Calculated properties

compound  symmetry  system  functional  remark  result
monoclinic ZnGaInO4  P2/m, #10  defect pair of nitrogen substituting for oxygen and nitrogen substituting for oxygen, Ga and Zn ordered in rows, charge -1, spin 1/2, on the O site with 2 Ga and 2 Zn at a mean 2.03 Å and the O site with 2 Ga and 2 Zn at a mean 2.03 Å, about C1 symmetry, nucleus: Zn with 1 N at 1.98 Å and 3 O at 1.98 to 2.01 Å, 1.98 Å from the atom with the most spin  r²SCAN on HSE06 geometries  -  quadrupole coupling eQVzz/h of ⁶⁷Zn -12.9 MHz; net spin on the atom (in its Voronoi cell) 0.006 electrons
wurtzite ZnO  P63mc  Li on Zn's site next to a vacancy of Zn, charge -1, spin 1, about C1 symmetry, nucleus: Zn with 4 O at 1.90 to 2.02 Å, 3.92 Å from the atom with the most spin  r²SCAN on HSE06 geometries  -  quadrupole coupling eQVzz/h of ⁶⁷Zn 17.9 MHz; net spin on the atom (in its Voronoi cell) 0.011 electrons
GaN  -  defect pair of iron substituting for gallium and zinc substituting for gallium, charge 0, spin 2, about C1 symmetry, nucleus: Zn with 4 N at 1.99 to 2.13 Å, part of the defect, 3.19 Å from the atom with the most spin  HSE  -  quadrupole coupling eQVzz/h of ⁶⁷Zn 27.0 MHz; field-gradient asymmetry η 0.37; net spin on the atom (in its Voronoi cell) -0.011 electrons; net s spin on the atom (in its PAW sphere) 0.007 electrons; net p spin on the atom (in its PAW sphere) -0.003 electrons; net d spin on the atom (in its PAW sphere) -0.017 electrons
baddeleyite (ZrO2)  -  zinc substituting for zirconium, charge -1, spin 1/2, about C1 symmetry, nucleus: Zn with 3 O at 2.00 to 2.05 Å, part of the defect, 2.6 Å from the atom with the most spin  HSE  this charge is never the stable one  quadrupole coupling eQVzz/h of ⁶⁷Zn 22.6 MHz; field-gradient asymmetry η 0.32; net spin on the atom (in its Voronoi cell) 0.004 electrons; net s spin on the atom (in its PAW sphere) -0.003 electrons; net p spin on the atom (in its PAW sphere) -0.002 electrons; net d spin on the atom (in its PAW sphere) 0.008 electrons
monoclinic Ga2O3  -  defect pair of fluorine substituting for oxygen and zinc substituting for gallium, charge +1, spin 1/2, on the Ga site with 4 O at a mean 1.84 Å and the O site with 3 Ga at a mean 1.91 Å, about C1 symmetry, nucleus: Zn with 3 O at 1.86 to 1.96 Å and 1 F at 2.02 Å, part of the defect, 1.96 Å from the atom with the most spin  DD-PBE0 on HSE06 geometries  the sign means little, as η is near 1  quadrupole coupling eQVzz/h of ⁶⁷Zn 31.8 MHz
AlN  -  defect pair of zinc substituting for aluminum and zinc substituting for aluminum, charge +1, spin 3/2, about Cs symmetry, nucleus: Zn with 4 N at 1.93 to 2.17 Å, part of the defect, 2.17 Å from the atom with the most spin, mean of 2 alike  PBEsol on HSE06 geometries  -  quadrupole coupling eQVzz/h of ⁶⁷Zn 33.2 MHz; net spin on the atom (in its Voronoi cell) 0.118 electrons
bixbyite In2O3  Ia-3, #206  defect pair of magnesium substituting for indium and zinc substituting for indium, charge -1, spin 1/2, on the In site with 6 O at a mean 2.18 Å and the In site with 6 O at a mean 2.19 Å, about C1 symmetry, nucleus: Zn with 5 O at 2.01 to 2.24 Å, part of the defect, 2.67 Å from the atom with the most spin  r²SCAN on HSE06 geometries  this charge is never the stable one  quadrupole coupling eQVzz/h of ⁶⁷Zn 17.3 MHz; net spin on the atom (in its Voronoi cell) 0.007 electrons